Computed values

otherwise H-saturated Si(001)(2×1) containing rebonded SB steps, reaction BCl3(g) → BCl2* + Cl* (dissociative adsorption) at the two atoms of the upper terrace's last dimer (bare Si and bare Si), surface supercell of 4.73 nm²; RPBE//r²SCAN+rVV10 (remark: r2SCAN+rVV10 missed its lab check on barriers; a bare dimer is flat rather than buckled in some state; a barrierless path may exist); activation energy from the adsorbed state -0.03 eV; TS energy vs. separated reactants 0.24 eV; E_a,rev 1.93 eV; overall kinetic barrier (largest cumulative energy climb between any state and a later one) 0.27 eV
clean monoclinic WO3(001) surface, ligand transfer O* + SO2Cl2 → O-SO2Cl* + Cl*, which hands Cl to a top W atom (originally bonded to 5 O), cell area 1.08 nm²; RPBE//r²SCAN+rVV10 (remark: not checked against measurements); activation energy from the adsorbed state 2.08 eV; E_TS relative to the separated reactants 2.41 eV; reverse reaction barrier 1.54 eV; overall barrier height, max(E_j − E_i) for state j after state i 2.41 eV
(0001) surface of β-Si3N4 terminated by NH2 (6.0 nm⁻²) and NH (6.0 nm⁻²), etch step (*N)2(*NH)Si(CH3) + HF(g) → (*N)2(*NH)SiF + CH4(g) (HF replacing CH3), in-plane cell area of 1.50 nm²; r²SCAN+rVV10 (remark: this method missed its lab check on barriers; a higher saddle may lie on the way); activation energy from the adsorbed state 2.09 eV; E_TS (relative to separated reactants) 1.29 eV; E_a,rev (from adsorbed products) 3.29 eV
α-cristobalite SiO2(101) with 4.9 single silanols per nm², reaction Sn-O-H* + Sn(NMe2)4 → Sn-O-Sn(NMe2)3* + HNMe2 (next cycle's ligand exchange; following O-H* + SnCl4 → O-SnCl3* + HCl and then O-SnCl3* + H2O → O-SnCl2(OH)* + HCl and then O-SnCl2(OH)* + H2O → O-SnCl(OH)2* + HCl and then O-SnCl(OH)2* + H2O → O-Sn(OH)3* + HCl; the grafted Sn is bonded to one O and one OH of the surface), 1.63 nm² cell; r²SCAN+rVV10 (remark: this method missed its lab check on barriers; a barrierless path may exist; the starting surface has a lower form); activation energy from the adsorbed state 0.28 eV; energy of the transition state with respect to the infinitely separated reactants -1.91 eV; activation barrier for the reverse reaction, starting from the adsorbed products 0.88 eV; overall activation energy (maximum energy increase from any state to any later state, including desorption) 1.42 eV
otherwise bare GaAs(110), reaction CH3* + H* → CH4(g) (recombinative desorption) at two top atoms that face each other across a trough (Ga-CH3 and As-H), surface supercell of 1.35 nm²; RPBE//r²SCAN+rVV10 (remark: r2SCAN+rVV10 missed its lab check on barriers); reaction barrier 1.17 eV; E_a,rev (from adsorbed products) 2.11 eV
H-terminated 4H-SiC(0001) with bilayer steps, reaction AlCH3(g) + H* → AlH(CH3)* (insertion in a surface bond) at a surface C atom at a step's edge, surface supercell of 2.62 nm²; ωB97M-V//r²SCAN+rVV10 (remark: not checked against measurements; a barrierless path may exist); activation energy from the adsorbed state 1.66 eV; TS energy vs. separated reactants 1.38 eV; E_a,rev 2.65 eV; overall kinetic barrier (largest cumulative energy climb between any state and a later one) 1.66 eV
LaF3(0001) slab, ligand transfer F* + ZrCl4 → Cl* + ZrFCl3, which hands Cl to a top La atom (originally bonded to 9 F), cell area 1.33 nm²; rev-vdW-DF2//r²SCAN+rVV10 (remark: r2SCAN+rVV10 missed its lab check on barriers; a higher saddle may lie on the way; a lower path may exist); activation energy from the adsorbed state 0.50 eV; E_TS relative to the separated reactants -1.12 eV; reverse activation barrier relative to the adsorbed products 0.55 eV; overall energy barrier, desorption included (largest energy rise from any state to any later state) 1.36 eV
Ge(001)-2x1:Cl, reaction SiH4(g) + Cl* → SiH3* + HCl(g) (exchange with a surface group; the two bonds swap partners) at a surface Sn atom next to Ge, surface supercell of 2.56 nm²; rev-vdW-DF2//r²SCAN+rVV10 (remark: not checked against measurements); activation energy from the adsorbed state 1.48 eV; TS energy vs. separated reactants 1.33 eV; E_a,rev (from adsorbed products) 1.21 eV; overall activation energy, largest rise from any state to a later one, with desorption included 1.48 eV
Ge(111) with one H on each top Ge atom, etch step (*Ge)3GeCl + HF(g) → (*Ge)2GeClF + *GeH (HF breaking the Ge-Ge back bond), cell area 1.25 nm²; ωB97M-V//r²SCAN+rVV10 (remark: r2SCAN+rVV10 missed its lab check on barriers); activation energy from the adsorbed state 2.39 eV; E_TS relative to the separated reactants 2.12 eV; reverse reaction barrier 1.56 eV
HfF4(100) slab, ligand transfer F* + Ti(NMe2)4 → NMe2* + TiF(NMe2)3, which hands NMe2 to a top Hf atom (originally bonded to 6 F), cell area 1.52 nm²; HSE06-D3(BJ)//r²SCAN+rVV10 (remark: r2SCAN+rVV10 missed its lab check on barriers; a higher saddle may lie on the way; a lower path may exist); activation energy from the adsorbed state 0.16 eV; E_TS relative to the separated reactants -1.66 eV; reverse activation barrier relative to the adsorbed products 0.20 eV
pristine (10-10) facet of AlN, reaction B(C2H5)3(g) → B(C2H5)2* + C2H5* (dissociative adsorption; B(C2H5)2 goes to the N atom and C2H5 to the Al atom) at two top atoms that face each other across a trough (bare Al and bare N), simulation cell of area 1.23 nm²; HSE06-D3(BJ)//r²SCAN+rVV10 (remark: r2SCAN+rVV10 missed its lab check on barriers); activation energy from the adsorbed state 0.35 eV; energy of the transition state with respect to the infinitely separated reactants -1.92 eV; E_a,rev 0.27 eV; overall kinetic barrier (largest E_later − E_earlier over all pairs of states) 0.35 eV
hydroxyl-covered (0001) face of hexagonal La2O3 with an areal density of 10.0 OH nm⁻², reaction O-H* + ZrCl4 → O-ZrCl3* + HCl (first ligand exchange), surface supercell of 1.20 nm²; r²SCAN+rVV10 (remark: this method missed its lab check on barriers; a higher saddle may lie on the way); activation energy from an intermediate 0.92 eV; TS energy vs. separated reactants -3.07 eV; E_b,rev from an intermediate state 0.88 eV; overall activation energy, largest rise from any state to a later one, with desorption included 1.46 eV
amorphous SiBCN with 8 at.% H (Si28B24N54C8H10 model), reaction B-N + CH3OH → B-OCH3 + H-N of one molecule with one B-N bond, at one representative 1.44 Å bond, attacked B coordinated to 2 N and 1 C, leaving N coordinated to 2 B and 1 Si at 117° and 121° to that bond; PBE0-D3(BJ) on r²SCAN+rVV10 geometries (remark: barely checked against measurements; the glass is a bond-switching model; other bonds change too; this glass's gap and easiest reactions may be those of defects; probably about 0.2 eV too low, to judge by coupled cluster on molecules; the attacked bond doesn't fully break); energy barrier relative to the most stable pre-reaction complex at the bond 1.77 eV
As2Se3 (amorphous), reaction As-As + HCl → As-Cl + H-As of one molecule with one As-As bond, via the lowest-energy TS located among the bonds studied; rev-vdW-DF2 on r²SCAN+rVV10 geometries (remark: barely checked against measurements; a learned potential made the glass; probably about 0.2 eV too low, to judge by coupled cluster on molecules; a higher saddle may lie on the way); energy barrier relative to the most stable pre-reaction complex at the bond 0.88 eV
unpassivated clean AlAs(110) surface, reaction Ga(C2H5)3(g) → Ga(C2H5)2* + C2H5* (dissociative adsorption; Ga(C2H5)2 goes to the As atom and C2H5 to the Al atom) at two bonded surface atoms (bare Al and bare As), surface supercell of 1.36 nm²; HSE06-D3(BJ)//r²SCAN+rVV10 (remark: r2SCAN+rVV10 missed its lab check on barriers; a lower path may exist); activation energy from the adsorbed state 0.30 eV; TS energy vs. separated reactants -1.52 eV; E_a,rev 0.68 eV; overall kinetic barrier (largest cumulative energy climb between any state and a later one) 0.30 eV
otherwise clean GaSb(110), reaction CH3* + H* → CH4(g) (recombinative desorption) at two bonded surface atoms (Ga-CH3 and Sb-H), 1.58 nm² cell; RPBE//r²SCAN+rVV10 (remark: r2SCAN+rVV10 missed its lab check on barriers); reaction barrier 1.29 eV; E_a,rev (from adsorbed products) 2.01 eV
2×2 In adatom structure of clean InN(000-1), reaction Al(CH3)3(g) → Al(CH3)2* + CH3* (dissociative adsorption; Al(CH3)2 goes to the N rest atom and CH3 to the In adatom) at an adatom and the nearest rest atom (bare In and bare N), surface supercell of 1.30 nm²; RPBE//r²SCAN+rVV10 (remark: r2SCAN+rVV10 missed its lab check on barriers); activation energy from the adsorbed state 0.03 eV; TS energy vs. separated reactants -1.23 eV; E_a,rev 1.10 eV
hydrogen-passivated Si0.5Ge0.5(100)-2×1 surface with a single H bonded to every dimer atom, etch step (*Ge)(*Si)(*SiH)GeH + H(g) → (*Si)(*SiH)GeH2 + *Ge• (H• breaking the Ge-Ge back bond), at a site with one Ge that starts bonded to H at 1.54, Si at 2.40, Si at 2.46 and Ge at 2.44 Å, whose 2.44 Å bond breaks, 1.22 nm² cell; r²SCAN+rVV10 (remark: this method missed its lab check on barriers; for an etchant aimed at that atom, though a free one may go elsewhere; no saddle was found; one random arrangement of the alloy; semilocal DFT tends to lower or remove radicals' barriers); E_act (measured from the beginning of the reaction pathway) 0.00 eV
hydroxylated m-HfO2(-111) (2.3 terminal OH nm⁻², 2.3 bridging OH nm⁻²), reaction W(CO)6 → W(CO)5* + CO (neutral ligand's displacement), surface supercell of 1.31 nm²; r²SCAN+rVV10 (remark: not checked against measurements; a more strongly bound state lies off this path; the barrier may be largely the molecule's release from another site); activation energy from the adsorbed state 1.35 eV; overall activation energy, largest rise from any state to a later one, with desorption included 1.35 eV
(111)-oriented β-PbF2 surface, ligand transfer F* + HCl → Cl* + HF, which hands Cl to a top Pb atom (originally bonded to 7 F), cell area 1.35 nm²; ωB97M-V//r²SCAN+rVV10 (remark: r2SCAN+rVV10 missed its lab check on barriers; a higher saddle may lie on the way; may include a rearrangement of the surface; no saddle was found; other bonds change too); ΔE‡ relative to the initial state 0.66 eV
hydroxyl-terminated α-Al2O3(0001), 15.3 bridging OH per nm², reaction (O)2AlEt* + H2O → (O)2Al(OH)* + C2H6 (co-reactant's ligand exchange; following O-H* + AlEt3 → O-AlEt2* + C2H6 and then O-H* + O-AlEt2* → (O)2AlEt* + C2H6; the grafted Al is bonded to two O and one OH of the surface), surface supercell of 1.37 nm²; ωB97M-V//r²SCAN+rVV10 (remark: r2SCAN+rVV10 missed its lab check on barriers); activation energy from the adsorbed state 1.21 eV; TS energy vs. separated reactants 0.59 eV; E_a,rev (from adsorbed products) 2.38 eV
La2Si2O7 (amorphous), reaction Si-O + CH3OH → Si-OCH3 + H-O of one molecule with one Si-O bond, one reaction site chosen for a low transition state: 1.62 Å bond, attacked Si 4-fold coordinated by O, leaving O linked to 1 Si and 2 La, making angles of 85° and 125° with the bond; r²SCAN on r²SCAN+rVV10 geometries (remark: barely checked against measurements; a learned potential made the glass; other bonds change too; probably about 0.2 eV too low, to judge by coupled cluster on molecules; the search is unsure in glasses with a metal; includes the molecule's move from another atom, where it may react more easily); energy barrier relative to the most stable pre-reaction complex at the bond 1.03 eV
In2O3 (amorphous), reaction In-O + NH3 → In-NH2 + H-O of one molecule with one In-O bond, for a single typical 2.15 Å bond, target In 5-fold coordinated by O, leaving O 4-fold by In at 99°, 102° and 107° to the bond; PBE0-D3(BJ) on r²SCAN+rVV10 geometries (remark: barely checked against measurements; a learned potential made the glass; other bonds change too; probably about 0.2 eV too low, to judge by coupled cluster on molecules; the search is unsure in glasses with a metal; includes the molecule's move from another atom, where it may react more easily; next to no barrier is left with zero-point energy; the attacked bond doesn't fully break); energy barrier relative to the most stable pre-reaction complex at the bond 0.00 eV
diamond(100)-(2×1), with one H on each dimer atom, etch step (*C)2(*CH)CH + H2O(g) → (*C)(*CH)CH(OH) + *CH (H2O breaking the C-C back bond), 1.01 nm² cell; HSE06-D3(BJ)//r²SCAN+rVV10 (remark: r2SCAN+rVV10 missed its lab check on barriers); activation energy from the adsorbed state 5.44 eV; E_TS (relative to separated reactants) 5.33 eV; E_a,rev 1.75 eV; E_a,overall (largest value of later-state energy minus earlier-state energy) 5.44 eV
Ga2O3(010) (β phase) with a fluorinated surface of 2.9 terminal and 8.7 bridging F per square nanometre, etch step HCl(g) → Cl (on 1 Ga) + H (on 1 O) (HCl splitting its H-Cl bond, starting over Ga and O), in-plane cell area of 1.37 nm²; RPBE//r²SCAN+rVV10 (remark: not checked against measurements; the surface is metastable, as it has a lower form); activation energy from the adsorbed state 0.52 eV; E_TS (relative to separated reactants) 0.51 eV; E_a,rev 0.44 eV
Zr2Al2O7 (amorphous), reaction Zr-O + H2 → Zr-H + H-O of one molecule with one Zr-O bond, at one representative 2.21 Å Zr–O bond, attacked Zr coordinated by 7 O, leaving O by 2 Al and 1 Zr at 97° and 139° to that bond; PBE0-D3(BJ) on r²SCAN+rVV10 geometries (remark: barely checked against measurements; a learned potential made the glass; probably about 0.2 eV too low, to judge by coupled cluster on molecules; the search is unsure in glasses with a metal; includes the molecule's move from another atom, where it may react more easily; the attacked bond doesn't fully break; a higher saddle may lie on the way); energy barrier relative to the most stable pre-reaction complex at the bond 1.28 eV
otherwise bare GaAs(110), reaction H* + H* → H2(g) (recombinative desorption) at two bonded surface atoms (In-H and As-H), surface supercell of 1.35 nm²; HSE06-D3(BJ)//r²SCAN+rVV10 (remark: r2SCAN+rVV10 missed its lab check on barriers; a higher saddle may lie on the way); reaction barrier 1.51 eV; E_a,rev (from adsorbed products) 1.59 eV
amorphous MgAl2O4, reaction Al-O + HF → Al-F + H-O of one molecule with one Al-O bond, at the bond with the lowest transition state found; PBE0-D3(BJ) on r²SCAN+rVV10 geometries (remark: barely checked against measurements; a learned potential made the glass; probably about 0.2 eV too low, to judge by coupled cluster on molecules; the search is unsure in glasses with a metal; the molecule may have easier ways to react; the attacked bond doesn't fully break; a higher saddle may lie on the way; includes the molecule's move from another atom, where it may react more easily); energy barrier relative to the most stable pre-reaction complex at the bond 0.11 eV
LiF(100) slab, ligand transfer F* + BFCl2 → Cl* + BF2Cl, which hands Cl to a top Li atom (originally bonded to 5 F), cell area 1.18 nm²; HSE06-D3(BJ)//r²SCAN+rVV10 (remark: r2SCAN+rVV10 missed its lab check on barriers; a higher saddle may lie on the way; a lower path may exist; the saddle covers only a later part of the step); activation energy from the adsorbed state 0.56 eV; E_TS relative to the separated reactants -0.52 eV
clean rutile GeO2(110) surface, etch step CF3I(g) → CF3 (on 1 O) + I (on 1 Ge) (CF3I breaking its C-I bond), in-plane cell area of 1.07 nm²; rev-vdW-DF2//r²SCAN+rVV10 (remark: not checked against measurements; sensitive to the slab's thickness); activation energy from the adsorbed state 1.68 eV; E_TS (relative to separated reactants) 1.00 eV; E_a,rev 2.56 eV; E_a,overall (largest value of later-state energy minus earlier-state energy) 1.68 eV
GeSe (amorphous), reaction Ge-Ge + H2 → Ge-H + H-Ge of one molecule with one Ge-Ge bond, averaged over 3 representative bonds; rev-vdW-DF2 on r²SCAN+rVV10 geometries (remark: barely checked against measurements; a learned potential made the glass; probably about 0.2 eV too low, to judge by coupled cluster on molecules; many such bonds gave no path; a higher saddle may lie on the way); energy barrier relative to the most stable pre-reaction complex at the bond 0.95 eV